Simulation summary

c-silicon, Mo(i), charge +1, spin 1/2, about C3v symmetry, nucleus: Si with 4 Si at 2.34 to 2.46 Å and 1 Mo at 2.44 Å, 2.44 Å from the atom with the most spin, mean of 3 alike by HSE (remark: sensitive to the k-mesh) → ∫(ρ↑ − ρ↓) dV over the atom's Voronoi cell 0.024 electrons, spin-up minus spin-down s occupation in the atom's PAW sphere -0.001 electrons, atomic p spin population ρp (PAW sphere) 0.003 electrons, integrated d spin density inside the atomic PAW sphere 0.003 electrons
α-quartz SiO2 in P3221, C on O's site next to interstitial H, charge 0, spin 1/2, about C1 symmetry, nucleus: Si with 3 O at 1.61 to 1.62 Å and 1 C at 1.80 Å, 1.8 Å from the atom with the most spin, mean of 2 alike by r2SCAN on HSE06 geometries → ∫(ρ↑ − ρ↓) dV over the atom's Voronoi cell 0.016 electrons
monoclinic hafnia, Cu(i), charge 0, spin 1/2, about C1 symmetry, nucleus: Hf with 7 O at 2.08 to 2.26 Å and 1 Cu at 2.70 Å, 2.7 Å from the atom with the most spin by DD-PBE0 on HSE06 geometries (remark: this charge is never the stable one) → ∫(ρ↑ − ρ↓) dV over the atom's Voronoi cell 0.109 electrons
4H-silicon carbide in No. 186, Fe(i), 4H polytype, charge +1, spin 3/2, about C3v symmetry, nucleus: Si with 4 C at 1.88 to 1.90 Å, 3.87 Å from the atom with the most spin, mean of 3 alike by PBEsol on HSE06 geometries → ∫(ρ↑ − ρ↓) dV over the atom's Voronoi cell 0.013 electrons
β-silicon nitride in No. 176, Fe(Si), charge +1, spin 5/2, about Cs symmetry, nucleus: Si with 4 N at 1.72 to 1.76 Å, 3.17 Å from the atom with the most spin by r2SCAN on HSE06 geometries (remark: a state with opposed spins is lower; not HSE06's ground state) → ∫(ρ↑ − ρ↓) dV over the atom's Voronoi cell 0.004 electrons